Crystal & Symmetry & System & Method & Remark & Surface energy per unit area [J/m²] \\
\hline
tetragonal W$_3$Si$_4$ & I4/mmm & (103)-oriented surface & DFT-r2SCAN & - & 2.57 \\
Ag2GaAl2C & P-3m1 & (01-15) surface & DFT-r2SCAN & - & 0.91 \\
tetragonal Y$_2$W$_2$O$_7$ & I4$_1$/a & (123)-oriented surface & r²SCAN+U & - & 1.46 \\
Ti4Os5Ge & C2/m & (31-2) surface & DFT-r2SCAN & - & 2.94 \\
cubic lutetium oxyhydride & F-43m & (331)-oriented surface & DFT-r2SCAN & - & 1.14 \\
orthorhombic La$_2$Pt & Pnma & (201)-oriented surface & DFT-r2SCAN & - & 0.70 \\
rhombohedral RbFe(CO$_3$)(SeO$_3$) & R3 & (10-17)-oriented surface & r²SCAN+U+rVV10 & - & 0.35 \\
monoclinic Ti$_4$F$_{15}$ & P2$_1$ & (101)-oriented surface & r²SCAN+U+rVV10 & - & 0.24 \\
cubic NbOsBe$_2$ & Fm-3m & (111)-oriented surface & DFT-r2SCAN & - & 2.05 \\
hexagonal tungsten triboride & P6$_3$/mmc & (20-23)-oriented surface & DFT-r2SCAN & - & 3.17 \\
TiW3 & Fm-3m & (211) surface & DFT-r2SCAN & - & 3.37 \\
Ba2Rh2Cu4P5 & I4/mmm & (107) surface & DFT-r2SCAN & - & 0.76 \\
monoclinic CaMgCdTe$_3$ & Cc & (010)-oriented surface & r²SCAN+rVV10 & - & 0.39 \\
orthorhombic Sc$_4$HfSiO$_4$(AsO$_4$)$_4$ & Imma & (110)-oriented surface & DFT-r2SCAN & - & 0.88 \\
trigonal zinc perrhenate & P-3m1 & (01-12)-oriented surface & DFT-r2SCAN & perhaps lowered by a distortion & 0.17 \\
In8Ge7O24(CO4) & Cm & (10-1) surface & DFT-r2SCAN & may be polar & 1.12 \\
orthorhombic ZnIn$_2$TiO$_6$ & Pmmn & (012)-oriented surface & DFT-r2SCAN & - & 1.07 \\
rhombohedral Ti$_3$Os$_5$Ge$_2$ & R-3m & (10-17)-oriented surface & r²SCAN+rVV10 & - & 3.13 \\
tetragonal Zr$_6$Pd$_2$Hg & I4/mmm & (110)-oriented surface & DFT-r2SCAN & - & 1.78 \\
triclinic La$_8$LuSc$_7$SbAsSe$_{12}$S$_8$Br$_2$ & P1 & (100)-oriented surface & DFT-r2SCAN & - & 0.66 \\
ZrTe & P4/nmm & (001) surface & DFT-r2SCAN & - & 0.09 \\
orthorhombic thorium monosilicide & Cmcm & (010)-oriented surface & r²SCAN+rVV10 & - & 1.42 \\
cubic Sr$_2$Al$_3$O$_6$ & I-43m & (110)-oriented surface & DFT-r2SCAN & may be polar & 1.04 \\
tetragonal HfZr$_2$N$_4$ & I-42d & (112)-oriented surface & DFT-r2SCAN & may be polar & 2.10 \\
triclinic BiCuS & P1 & (001)-oriented surface & DFT-r2SCAN & - & 0.29 \\
tetragonal Ba$_2$SrFe$_2$TiO$_8$ & P4/mmm & (101)-oriented surface & r²SCAN+U & - & 1.06 \\
Na6Mg3Si4Se12 & P2 & (110) surface & r²SCAN+rVV10 & - & 0.51 \\
half-Heusler ScPtSb & - & (111)-oriented surface & DFT-r2SCAN & may be polar & 1.54 \\
tetragonal K$_2$PdSnSe$_4$ & I4/mcm & (100)-oriented surface & DFT-r2SCAN & - & 0.22 \\
Zr2GaSb3 & P-4m2 & (111) surface & DFT-r2SCAN & - & 1.07 \\
monoclinic ordered Sr$_{0.5}$Ca$_{0.5}$I$_2$ & P2/c & (021)-oriented surface & r²SCAN+rVV10 & - & 0.29 \\
orthorhombic Mg$_2$Ni$_2$Ir$_{11}$Cu$_3$Zn$_2$ & Pmm2 & (001)-oriented surface & DFT-r2SCAN & - & 1.97 \\